Computed values

- TS of the silylation SiBr4(g) + Si2H6(g) → SiH3SiBr3(g) + SiH3Br(g), singlet pathway: ωB97X-D3(BJ) length of the Si-Br bond being cleaved 2.47 angstrom, bond order (Mayer) of the Si–Br bond undergoing cleavage 0.70, length of the Si-Si bond being cleaved 2.50 angstrom, MBO of the breaking Si–Si bond 0.53, Si–Si bond-forming distance 2.53 angstrom, Mayer bond order for the newly forming silicon–silicon bond 0.57
- Al0.67Sc0.33N:Ga (8.33 cat%), layered hexagonal structure with the layers fixed flat, in-plane cell vectors of the wurtzite phase's (0001) plane scaled by +3% biaxial strain, one special quasi-random Al28Sc16Ga4N48 cell: PBEsol (remark: not checked against measurements) cell parameter a 3.369 angstrom, c-axis lattice constant 4.375 angstrom
- gas-phase DEA reaction OsI4 + e⁻ → OsI3 + I⁻: B2GP-PLYP-D3(BJ)//ωB97X-D3(BJ) (remark: not checked against measurements) Eth (thermochemical, 0 K) -0.27 eV
- an isolated pair of neutral B and V atoms, lowest electronic state found: scalar-relativistic r2SCAN energy of the highest occupied orbital at an internuclear distance of 0.35 Å -4.75 eV, energy of the highest occupied orbital at an internuclear distance of 0.4 Å -3.61 eV, energy of the highest occupied orbital at an internuclear distance of 0.45 Å -2.67 eV, energy of the highest occupied orbital at an internuclear distance of 0.5 Å -2.04 eV, energy of the highest occupied orbital at an internuclear distance of 0.6 Å -1.53 eV, energy of the highest occupied orbital at an internuclear distance of 0.7 Å -1.55 eV
- indium zinc oxide (amorphous, 5 In per 1 Zn), O atom (bonded to 4 In; 2.84 Å from the defect) at interstitial H (charge +1; as a hydroxyl; nearest metals Zn at 2.6 Å, In at 2.7 Å, Zn at 2.8 Å, In at 2.9 Å and In at 3.2 Å): r²SCAN (remark: not checked against measurements; a learned potential made the glass; without the cell's charged background, about 0.2 eV higher per unit of positive charge; with the core hole its sign may differ) O 1s BE shift (initial state only) vs. mean O BE of the defect-free film 0.58 eV, O 1s binding energy shift without final-state effects, relative to the same atom in the absence of the defect 0.03 eV
- atomic fluorine on the bare MgO(100) surface, adsorbate loading of 0.71 per nm²: r2SCAN+rVV10 energy cost of deforming the surface to its adsorbed geometry 0.76 eV, interaction energy between the distorted adsorbate and distorted surface -2.75 eV, change in nonlocal dispersion energy on adsorption -0.06 eV, change in zero-point vibrational energy on adsorption 0.03 eV, highest normal-mode wavenumber of the adsorbate in the harmonic approximation 393 cm⁻¹
- the aqueous oxidation of the Si-Si bond of SiH2(OH)-SiH2F (a cluster model of silicon) by peracetic acid, 3 further explicit waters, etchant at 1 mol/L, multistep oxidation: r2SCAN-D4/SMD//B3LYP-D4 (remark: this method missed its lab check) free energy of the pre-reaction complex with respect to the isolated reactants at 25 °C 10.2 kJ/mol, free energy ΔG_int at 25 °C of the reaction intermediate prior to bond scission relative to the free reactants 21.6 kJ/mol, Gibbs energy at 25 °C of the 2nd TS (forming bond Si–O, breaking bonds Si–Si and O–O) minus that of the separated reactants 21.8 kJ/mol, Gibbs free energy of the product complex relative to the separated reactants at 25 °C -547.8 kJ/mol
- Si2ON2 (disilicon dinitride oxide) (space group Cmc2_1), Sc_Si: HSE06 (remark: less sure for a partly filled d or f shell; a lower state may be missing; the host's gap may be too narrow; not checked against measurements) (+/0) defect level above the top of the valence band 0.17 eV, (+/0) defect level below the bottom of the conduction band 6.42 eV, (0/-) defect level above the top of the valence band 0.81 eV, (0/-) defect level below the bottom of the conduction band 5.78 eV, (-/3-) defect level above the top of the valence band 6.19 eV, (-/3-) defect level below the bottom of the conduction band 0.40 eV
- epsilon-Au3In, top surface (100), transport along [001], monocrystalline, completely diffuse boundary scattering, cell chosen with a < b: r2SCAN + a Boltzmann size-effect model (remark: not checked against measurements; its bulk resistivity comes from a calculation that missed its lab check) ρ_film (5 nm, 295 K) 22.5 μΩ-cm, ρ_film (10 nm, 295 K) 18.0 μΩ-cm, ρ_film (20 nm, 295 K) 15.4 μΩ-cm
- RuO4 adsorbate on the clean (110) surface of molybdenum, adsorbed as the whole molecule, 0.89 per square nanometre: rev-vdW-DF2 (remark: partly dissociated, with a bond stretched by over 18%; at best metastable, as a reacted form is lower in r2SCAN+rVV10) length of the shortest adsorbate-to-surface O-Mo bond 2.08 angstrom
- twofold-coordinated O with a dangling bond (bonded to two Al) near the a-Al2O3/monolayer-MoS2 interface, in the amorphous Al2O3, 2.0 Å away from interface 2: HISS (remark: one site in one model; the same calculation in HSE06 missed its lab check) Fermi level at the 0/-1 charge-state crossover, relative to the monolayer MoS2 VBM 0.56 eV
- Si–N bond cleavage by HF together with H3O⁺ in the silicon nitride cluster model Si(NHSiH3)(NH2)2-NHSiH3 in aqueous solution, associative reaction path, 1 M etchant as a preformed complex, 3 added explicit waters: ωB97M-V/SMD//B3LYP-D4 (remark: this method missed its lab check; probably overstates the barrier, as another protonated group would leave first; ωB97M-V's Si-N barriers are far below those from measured etch rates) contribution of the gas-phase electronic energy to Δ‡G at T = 25 °C 35.1 kJ/mol, continuum solvation correction ΔΔG_solv to the free-energy barrier at 25 °C 15.0 kJ/mol, zero-point vibrational energy (ZPVE) contribution to the Gibbs energy of activation at 25 °C -4.9 kJ/mol, thermal enthalpy contribution to the Gibbs free energy of activation at 25 °C -7.5 kJ/mol, entropic contribution (−TΔS‡) to the Gibbs free energy of activation at 25 °C 16.7 kJ/mol
- [Cu(C6H5O7)(H2O)]²⁻ in aqueous solution, roughly tetrahedral, singlet, ligand bound by 1 alcohol OH and 2 carboxyl O, protonated at coordinated alcohol O; ligand, in any protonation state: citrate: ωB97M-V/SMD//B3LYP-D4 with 12 explicit outer waters total IAO charge on the outer water molecules -0.57 e
- N(CH3)3 adsorbate on the aluminum-terminated (001) face of θ-CuAl2: rev-vdW-DF2 d(N_ads–Al_surf), shortest 2.21 angstrom, C-N bond length of the adsorbed species 1.48 angstrom
- AlN:Dy (16.7 cat%), layered hexagonal structure with the layers fixed flat, fully relaxed, single Al40Dy8N48 SQS: HSE06 on r2SCAN+rVV10 geometries (remark: this method missed its lab check; 4f levels left out) computed bandgap energy (counting any defect levels) 3.15 eV
- the gas-phase ion-pair formation e⁻ + InMe2(iPr) → InMe(iPr)⁺ + CH3⁻ + e⁻: ωB97M-V//ωB97X-D3(BJ) (remark: not checked against measurements) Eth (thermochemical, 0 K) 8.34 eV
- unimolecular decomposition of IrI4(g) to IrI3(g) and I(g): ωB97M-V//ωB97X-D3(BJ) (remark: not checked against measurements; a ground state's spin is unsure) dissociation energy at 0 K 1.69 eV
- antipolar orthorhombic (Pbca) ZrO2 with Al on 3.12% of the cation sites, Sc on 3.12% of the cation sites and compensating vacancies on 1.56% of the O sites, stress-free, one quasi-random Zr30AlScO63 cell: HSE06 on r2SCAN+rVV10 geometries (remark: not checked against measurements) computed bandgap energy (counting any defect levels) 5.30 eV
- an adlayer of TiCp on Si-terminated TiSi(210) (axes b < c < a), 1.95 nm² cell: r2SCAN+rVV10//rev-vdW-DF2 (remark: not checked against measurements; at best metastable in rev-vdW-DF2) integral formation energy per adsorbate at 4.6 nm⁻², Ti(s)/CH4(g)/H2(g) references 5.15 eV
- CN adsorbate on the (101) surface of α-cristobalite SiO2 with a single silanol coverage of 4.9 per nm², adsorbed as the whole molecule, 0.61 per square nanometre: r2SCAN+rVV10 (remark: at best metastable, as a reacted form is lower in r2SCAN+rVV10) energy cost of deforming the surface to its adsorbed geometry 0.28 eV, adsorbate distortion energy 0.00 eV, interaction energy between the distorted adsorbate and distorted surface -0.89 eV, change in nonlocal dispersion energy on adsorption -0.09 eV, change in zero-point vibrational energy on adsorption 0.05 eV, highest normal-mode wavenumber of the adsorbate in the harmonic approximation 2164 cm⁻¹
- oxygen interstitial defect in amorphous In-Ga-Zn oxide of metal composition In:Ga:Zn = 2:1:3, at a site where it rests at charge 0 as a peroxide ion, with O bonded to Zn at 2.14 Å, In at 2.27 Å, In at 2.34 Å, and O bonded to Zn at 2.06 Å, Zn at 2.07 Å, Ga at 2.23 Å, Fermi level at the conduction band minimum, against ½O2: HSE06 (remark: a learned potential made the glass; not checked against measurements, and a related check on crystals missed; one site in one model; includes a lasting rearrangement of the glass) E_form, charge state -2 -0.28 eV
- gas-phase dissociation Rh(allyl)(CO)2 → Rh(allyl)(CO) + CO: B2GP-PLYP-D3(BJ)//ωB97X-D3(BJ) (remark: not checked against measurements) dissociation energy at 0 K 2.04 eV
- gaseous SnH2(NHMe2), name: (dimethylamine)dihydridotin: r2SCAN-D4//ωB97X-D3(BJ) (remark: not checked against measurements) vertical ionization energy 7.49 eV, adiabatic ionisation energy 7.02 eV, adiabatic EA (anion relaxes to weakly associated fragments) 0.55 eV, vertical photodetachment energy of the anion (loosely associated fragments) 1.60 eV
- non-crystalline InGaZnO4 formed by cooling at 3 kelvin per picosecond, O atom (neighbours Ga at 1.81 Å (which has 4 O), Zn at 2.01 Å (4 O), In at 2.13 Å (5 O); 2.88 Å from the defect) at an O vacancy (charge 0; the missing O was bonded to 1 In and 2 Ga; nearest metals Ga at 1.5 Å, Ga at 1.7 Å, In at 2.4 Å, In at 3.2 Å and Ga at 3.6 Å), 1 eV broadening, energies calibrated against the measured ZnO peak: LAK with a full core hole on r2SCAN geometries (remark: not checked against measurements; a learned potential made the glass) maximum cross-section σ_max of the 1st of 3 O K-edge absorption peaks 1.10 Mb, cross section at the 2nd of 3 maxima in the O K-edge NEXAFS 0.71 Mb, maximum cross-section of the 3rd of 3 peaks in the O K-edge absorption spectrum 0.39 Mb